Within DFT-LDA, rhombohedral AlSSeTl(11-20) (space group R3m) (3.7-Å-thick slab) is found to have a specific surface energy of 0.24 J/m^2.